Calculations on Sn on Si's site next to interstitial H in diamond cubic Si [Fd-3m] (charge 0, spin 1/2, about C3v symmetry, nucleus: Sn with 4 Si at 2.55 to 2.83 Å, part of the defect and with the most spin) with DD-PBE0 on HSE06 geometries (remark: this charge is never the stable one; sensitive to the k-mesh; the isotropic part lacks core polarization) yield an a_iso(¹¹⁹Sn) of -1308 MHz and an anisotropic part (A∥ − a)/2 of the ¹¹⁹Sn hyperfine interaction of -244 MHz. With r2SCAN+rVV10, we obtain for a free-standing (110) film of 16 cation layers cut from polar orthorhombic (Pca21) Hf0.5Zr0.5O2 (polar axis c, Hf and Zr in alternate planes, bare) (remark: not checked against measurements) a mean interplanar spacing of cation planes 7 and 8 over both film surfaces, indexed from each surface inwards of 1.574 Å and a mean interplanar spacing of cation planes 8 and 9 over both film surfaces, indexed from each surface inwards of 2.063 Å. Calculations on the gas-phase reaction CF3CHO → CF2CO + HF with rev-vdW-DF2//PBE0-D3(BJ) (remark: not checked against measurements) yield a reaction enthalpy at 298 K of 172.9 kJ mol⁻¹. Calculations on a single Ge adatom on bare Ge(100), with buckled dimers (p(2×2)) with transition-state theory on HSE06//r2SCAN+rVV10 (remark: the same calculation in r2SCAN+rVV10 missed its lab check on barriers; the prefactor is assumed, and may be tenfold off) yield a site-to-site jump frequency per path along the easiest direction at 25 °C of 480 s⁻¹, a site-to-site jump frequency per path along the easiest direction at 100 °C of 65000 s⁻¹, a site-to-site jump frequency per path along the easiest direction at 250 °C of 1.9e+07 s⁻¹ and a site-to-site jump frequency per path along the easiest direction at 400 °C of 4.7e+08 s⁻¹. With r2SCAN-D4//ωB97X-D3(BJ), we obtain for the formation of the RuF(CO)⁺/F⁻ ion pair in electron collisions with free RuF2(CO) molecules (remark: not checked against measurements; a ground state's spin is unsure) a thermochemical threshold at 0 K of 9.97 eV. With optB88-vdW//r2SCAN+rVV10, we obtain for the reaction Ru(dmpd)2 → Ru(dmpd)* + dmpd* (Ru(dmpd)2 = bis(2,4-dimethylpentadienyl)ruthenium) on a-HfO2 with an OH site density of 6.7 sites/nm² (1.19 nm² cell) (remark: r2SCAN+rVV10 missed its lab check on barriers; a lower path may exist; crowded by its periodic images; one patch of a glass that a learned potential made; other bonds change too; the saddle may be that of another motion) a barrier height measured from the adsorbed state of 2.91 eV and a transition-state energy relative to the separated reactants of 1.32 eV. Calculations on an O atom (bonded to 2 In, 1 Ga and 1 Zn at 1.90 to 2.20 Å) in amorphous In-Ga-Zn-O (In:Ga:Zn = 1:2:1) (defect-free, quenched sample 4) with r2SCAN meta-GGA (remark: such values missed their lab check; a learned potential made the glass) yield an oxygen-17 quadrupolar coupling C_Q of -1.43 MHz and a η_Q of 0.86. With r2SCAN meta-GGA, we obtain for molybdenum disilicide [I4/mmm] (C11b structure, in compression along [110], other stresses relaxed) (remark: past the first instability in r2SCAN) an effective elastic modulus of the slowest sound wave at a compressive strain of 16% of 75.0 GPa. With PBE0-D3(BJ), we obtain for gaseous AlMe2 an Al-C internuclear separation (center-ligand) of 1.969 Å, an IAO charge on the central Al of 0.76 e and an atoms-in-molecules (AIM) charge of the central Al atom of 1.49 e. With r2SCAN + Boltzmann transport with a constant relaxation time, we obtain for tantalum tetratelluride [P4/mcc] (r2SCAN structure) (remark: this method missed its lab check on Hall coefficients for a constant mean free path; without dispersion, so weakly bound layers or chains may lie too far apart; so anisotropic that a polycrystal's value can lie far from the mean) an ordinary R_H at 295 K (H ∥ a, low-field limit, negative if electron-like) of -6.55 ×10⁻¹⁰ m³/C, a low-field ordinary R_H (295 K, H ∥ c) of -34.3 ×10⁻¹⁰ m³/C and a direction-averaged initial slope dρ_H/dB of the ordinary Hall resistivity at 295 K (negative if electron-like) of -15.8 ×10⁻¹⁰ m³/C. With transition-state theory on rev-vdW-DF2//r2SCAN+rVV10, we obtain for the reaction [C2H2N3]* + Mo(CO)6 → [C2H2N3]Mo(CO)5* + CO at a full inhibitor layer of 1,2,4-triazole (bound by triazole + NH2* → C2H2N3* + NH3; 3.4 per nm²) on amorphous Si3N4 with surface densities of 4.3 NH2 and 4.3 NH per nm² (1.16 nm² cell, gas at 10 Pa) (remark: not checked against measurements; its edge-sharing tetrahedra may be unusually reactive; one patch of a glass that a learned potential made; the slab has a lower form; with estimated vibrations) an Arrhenius activation energy at 250 °C, relative to the adsorbed state of 1.28 eV, a decadic logarithm of the rate coefficient in s⁻¹ for reaction out of the adsorbed state at 250 °C of 0.7, a log10 of the backward rate constant (s⁻¹) at 250 °C of 6.3 and a base-10 logarithm of the reactive sticking coefficient, 250 °C of -11.7. Calculations on the reaction Si-O + NH3 → Si-NH2 + H-O of one molecule with one Si-O bond in methyl-terminated OSG (SiCOH) with Me/Si ≈ 0.67 (Si27C18O45H54 cell) (at one 1.63 Å bond picked for a low product, with the attacked Si bonded to 3 O and 1 C, and the leaving O to 2 Si at an angle of 138° to the bond, before the molecule comes) with r2SCAN+rVV10 (remark: the glass is a bond-switching model) yield a net Bader charge of the silicon atom under attack of 3.15 e and a net Bader charge on the departing O of -1.64 e.